formula & space group & system & functional & remark & result \\
\hline
wurtzite GaN & P63mc & Li on Ga's site next to Mg on Ga's site, net spin 2 μB at charge +1 and 1 μB at charge 0 & HSE06 & the same atoms are lower as another defect; such values missed their lab check & effective phonon energy (charge +1, along the +1/0 configuration coordinate) 38 meV; relaxation energy (charge 0, from the geometry of charge +1) 1.04 eV; Huang Rhys factor (charge 0, from the geometry of charge +1) 23; effective phonon energy (charge 0, along the +1/0 configuration coordinate) 42 meV; emission width at 0 K (electron capture at charge +1) 0.51 eV \\
the gas-phase protolysis RuOF4 + HCOOH → RuO(HCOO)F3 + HF & - & - & CCSD(T)//ωB97X-D3(BJ) & the same calculation in ωB97M-V missed its lab check on transition metals' reaction enthalpies & reaction enthalpy at 298 K -37.5 kJ/mol \\
(0001)-oriented wurtzite AlN between short-circuited titanium-terminated TiN(111) electrodes & - & 8 cation planes thick, rock-salt TiN strained to fit the film, abrupt single-domain model, with 2/3 N added for each outermost cation at its top interface, polarized away from the top interface, planes counted from the interface that the polarization points away from & r²SCAN+rVV10 & not checked against measurements; an electrode reconstructed & out-of-plane polar cation-anion offset in cation plane 1 0.59 Å; out-of-plane polar cation-anion offset in cation plane 2 0.57 Å; out-of-plane polar cation-anion offset in cation plane 3 0.58 Å; out-of-plane polar cation-anion offset in cation plane 4 0.58 Å; out-of-plane polar cation-anion offset in cation plane 5 0.58 Å; out-of-plane polar cation-anion offset in cation plane 6 0.58 Å \\
4H-SiC & P63mc & Mg-C pair (Mg_{Si}–C_{Si}), 4H polytype, charge +1, Cs symmetry, local vibrational mode: the 3rd highest of 4, mostly of atoms other than the defect's C, in a phonon gap & r2SCAN & its lab check passed, but had no case like this; the ground state's spin is unsure & harmonic wavenumber 679 cm-1; harmonic wavenumber (¹³C in place of ¹²C at the defect's C) 678 cm-1 \\
hydroxylated monoclinic HfO2(001), with 7.6 bridging OH per nm², then modified (OH replaced by F: 5.7 per nm²) & - & recoil ejection of Hf from the surface, kick along the outward normal to the Hf atom, which has 4 Hf-O and 2 Hf-F bonds to the surface and lies 1.16 Å below the highest atom, 1.06 nm² cell at 0 K & r²SCAN molecular dynamics & not checked against measurements; may be off, as the trajectory didn't conserve energy well & outward kinetic energy left to the HfF2O once it has escaped (estimated after a recoil of 21.52 eV) 3.46 eV \\
N2H4 adsorbed on Ru(10-15) precovered with 1.2 dmpd per nm² & - & 1.69 nm² cell, dmpd: 2,4-dimethylpentadienyl & r²SCAN+rVV10//rev-vdW-DF2 & the same calculation in rev-vdW-DF2 missed its lab check on clean surfaces; the clean surface's cell may differ in width & change in adsorption energy from the clean surface (positive if weaker) 0.48 eV \\
non-crystalline Ga-Zn oxide of metal composition Ga:Zn = 1:1 & - & O atom (neighbours Ga at 1.85 Å (which has 5 O), Ga at 1.97 Å (5 O), Zn at 2.00 Å (5 O)), defect-free, quenched sample 5 & HSE06 ΔSCF on r²SCAN geometries & not checked against measurements; a learned potential made the glass & core-level O 1s binding-energy shift (relative to its element's mean in the defect-free film) -0.78 eV \\
[Pd(C3H3O4)(H2O)3]+ (solvent: water) & - & square planar, singlet, ligand bound by 1 carboxyl O, protonated at carboxyl O; ligand, in any protonation state: malonate & ωB97M-V/SMD//B3LYP-D4 with no outer waters & - & Wiberg bond order from Pd to the ligand's carboxyl O 0.41; lowest Wiberg bond order from Pd to water 0.29; highest Wiberg bond order from Pd to water 0.35 \\
reaction Ir(C2H4)2(Cp)* → Ir(cyclo[CCHCHCHCH])(C2H4)2* + H* on Ir(111) precovered with 5.6 NH per nm² & - & 1.61 nm² cell & harmonic transition-state theory on RPBE//rev-vdW-DF2 & the layer rearranges into a lower form than its reference; counts from the reactant's rearranged layer; the search may have missed a lower arrangement of the layer; may be too fast, as any rise to the separated fragments isn't counted; the reactant is unbound in this method, so this means little & log10 of the forward rate constant in s⁻¹ (200 °C) 0.1; log10 of the forward rate constant in s⁻¹ (300 °C) 2.2; log10 of the forward rate constant in s⁻¹ (400 °C) 3.7 \\
pristine copper (111) substrate & - & P atom (bonded to 3 F, and to Cu of the surface) of intact adsorbed PF3, coverage 1.14 per nm² & PBEsol ΔSCF on r²SCAN+rVV10 geometries & its lab check passed, but had no case like this & core-level P 2p3/2 binding energy (from the Fermi level, calibrated to one measured line) 133.73 eV \\
Sb at the coincidence interface of Mo(110) with Ti-terminated TiN(111) & - & one solute atom per 0.98 nm², matched at 14:13 surface cells, rotated by 0.8°, TiN strained by 0.2% and -2.7% & RPBE & the same calculation in r2SCAN missed its lab check; an idealized interface, with no sites tried inside the TiN & Rice-Wang change in the work of separation per solute atom (negative if embrittling) (solute on the TiN fracture surface) -1.84 eV \\
Si-I & - & S-Au pair (S_{Si}–Au_{Si}), in its lowest form at each charge & HSE06 & a charge isn't stable at this strain & transition level above the valence band top at -2% biaxial strain in the (001) plane in the most favourable orientation (0/-1) 0.964 eV; transition level above the valence band top at +2% biaxial strain in the (001) plane in the most favourable orientation (0/-1) 0.916 eV \\
Cl-covered Ge(100) at 7.8 Cl atoms/nm², starting from the clean p(2×2) buckled-dimer surface & - & reaction HCl(g) → Cl(surface) + 1/2 H2(g), 1.28 nm² cell & r²SCAN+rVV10 & this method missed its lab check on metals; a rebuilt layer, which a real surface needn't reach & mean reaction energy (from zero up to this coverage) -1.02 eV \\
the gas-phase reaction MoCp2 + SiH(OSiH3)3 → MoH(Si(OSiH3)3)Cp2 & - & second reactant: a molecular model of a hydride; surface modeled: silica & ωB97X-D3(BJ) & - & H-Si distance (broken bond, in the product) 2.24 Å; H-Si Mayer bond order (broken bond, in the product) 0.12; Mo-H distance (new bond in the product) 1.68 Å; Mo-H Mayer bond order (new bond in the product) 0.74; Mo-Si distance (new bond in the product) 2.45 Å; Mo-Si Mayer bond order (new bond in the product) 0.92 \\
niobium silicide (NbSi2) & P6222 & La diffusion by exchange with a vacancy, on Si's site, paired with a vacancy of Si, rich limits set by the pure elements or spontaneous vacancies, ignoring other compounds & RPBE on r²SCAN geometries & the same calculation in r2SCAN missed its lab check; diffusion in real samples may be far faster & activation energy of diffusion with equilibrium vacancies (Nb-rich) 1.35 eV; activation energy of diffusion with equilibrium vacancies (Si-rich) 2.14 eV \\
amorphous TiSi2O6 & - & one Xe atom, at one cell's lowest site, centred 3.06 Å from the nearest atom of the undisturbed glass, closest contact Xe to O 3.22 Å, at rest & r²SCAN+rVV10 & a learned potential made the glass & harmonic wavenumber of the guest with the glass held still (highest mode) 80 cm-1; harmonic wavenumber of the guest with the glass held still (2nd highest mode) 50 cm-1; harmonic wavenumber of the guest with the glass held still (3rd highest mode) 30 cm-1 \\